{"compound": "thermal ALD of Mo on Mo(321) from MoO2Br2, then CH3OH", "system": "doses: 10 Pa for 2 s then 100 Pa for 10 s, with 5 s purges", "method": "a mean-field microkinetic model on optB88-vdW//rev-vdW-DF2 (worse than guessing on published processes)", "remark": "this model missed its lab check; every site acts as a step edge in the model; saturation is unsure, as dense layers rebuild the surface; no growth of Mo, with solid MoO2 favoured; that may be false, as this functional puts deposition too far uphill; not yet steady", "net Mo growth per cycle (200 °C) [atoms/nm²]": 0.0064}
{"compound": "MoI4/Si2Cl6/H2 thermal ALD of MoSi2 (dosed in that order) on Si-terminated t-MoSi2(112) (t = tetragonal)", "system": "doses: 10 Pa for 2 s then 100 Pa for 10 s then 100 Pa for 10 s, with 5 s purges", "method": "a mean-field microkinetic model on r2SCAN+rVV10//rev-vdW-DF2 (worse than guessing on published processes)", "remark": "this model missed its lab check; growth from the precursor alone may be false; no growth of MoSi2, with solid MoI2 favoured; that may be false, as this functional puts deposition too far uphill; not yet steady", "net Mo growth per cycle (200 °C) [atoms/nm²]": 0.0086, "net Si growth per cycle (200 °C) [atoms/nm²]": 0.00}
{"compound": "thermally activated atomic layer deposition of Mo3Si on the Si termination of Mo3Si(110) by alternating exposure to Mo[N(CH3)2]4 and then Si2H6", "system": "doses: 10 Pa for 2 s then 100 Pa for 10 s, with 5 s purges", "method": "a mean-field microkinetic model on rev-vdW-DF2 (worse than guessing on published processes)", "remark": "this model missed its lab check; growth from the precursor alone may be false; the model has no sink for the precursor's carbon, so any that stays limits growth; saturation is unsure, as dense layers rebuild the surface; unlimited, CVD-like growth from an endless supply of gas, off the film's composition, with solid C favoured; the precursor alone deposits more if its residues can form a compound", "net Mo growth per cycle (200 °C) [atoms/nm²]": 0.28, "net Si growth per cycle (200 °C) [atoms/nm²]": 0.55}